Computed values

lutetium(III) oxide in Pnma, #62; r2SCAN meta-GGA; theoretical density: 11.08 g cm⁻³; ⟨d_NN⟩: 2.215 Å; lattice constant a: 5.853 Å; lattice constant b: 3.228 Å; c lattice constant: 12.63 Å; mean bond length at the Lu site for 6-fold coordination: 2.284 Å; vs experimental value: Lu2O3 (Ia-3): density = 9.4 g/cm³ (powder)